Simulation summary

According to HSE, Mg₃La₂O₆ (magnesium lanthanum oxide) (R3m) has an enthalpy of formation of -2.84 eV atom⁻¹. At the r²SCAN level, intermetallic V₆GaPt (Pm3̄) shows an enthalpy of formation of -0.38 eV atom⁻¹. At the LAK level, RaCaScSbO6 (F-43m) shows an enthalpy of formation of -2.89 eV atom⁻¹. At the r²SCAN level, intermetallic Ba₂AgIn₇ (P4̄m2) shows an enthalpy of formation of -0.48 eV atom⁻¹. At the r²SCAN+D3(BJ) level, C₁₈H₁₂N₂S₂ (C2) shows an enthalpy of formation of 0.01 eV atom⁻¹. At the HSE level, intermetallic Mo₄CoRh (F4̄3m) shows an enthalpy of formation of 0.38 eV atom⁻¹. At the HSE level, Zn7S5Se2 (C2/m) (remark: doubtful: it includes the strain energy of another functional's geometry) shows an enthalpy of formation of -0.61 eV atom⁻¹. According to vdW-DF-C09, In₆N₄PAs (P3m1) has an enthalpy of formation of -0.03 eV atom⁻¹. At the TM level, RuPdCo (P3m1) (remark: doubtful: it includes the strain energy of another functional's geometry) shows an enthalpy of formation of 0.12 eV atom⁻¹. At the GGA-PBEsol level, intermetallic HfPdPtAl (F4̄3m) shows an enthalpy of formation of -0.95 eV atom⁻¹. According to DFT-LDA, Y₂MnPt₃Si₄ (yttrium manganese platinum silicide) (P4̄m2) has an enthalpy of formation of -1.05 eV atom⁻¹. According to GGA-PBEsol, intermetallic CrPt₅ (P4/mmm) has an enthalpy of formation of -0.12 eV atom⁻¹. At the GGA-PBEsol level, HfCrIr6 (P4/mmm) shows an enthalpy of formation of -0.50 eV atom⁻¹. At the rSCAN level, Sb₄Se₃ (R3̄m) (remark: doubtful: it includes the strain energy of another functional's geometry) shows an enthalpy of formation of -0.18 eV atom⁻¹. According to WC, Ti₂Pt₆B (titanium platinum boride) (Fm3̄m) (remark: doubtful: it includes the strain energy of another functional's geometry) has an enthalpy of formation of -0.61 eV atom⁻¹. At the RPA@r²SCAN level, BiInAs₂ (bismuth indium arsenide) (R3m) (remark: doubtful: it includes the strain energy of another functional's geometry) shows an enthalpy of formation of 0.05 eV atom⁻¹.